First-principles data

r2SCAN+rVV10//PBE0-D3(BJ) predicts that the gas-phase reaction Si(CH3)3(OC(CH3)(CHC(CH3)(O))) → Hacac + Si(CH2)(CH3)2 (Hacac: acetylacetone (enol)) (remark: not checked against measurements) has a ΔHr(T = 298 K) of 264.8 kJ mol⁻¹.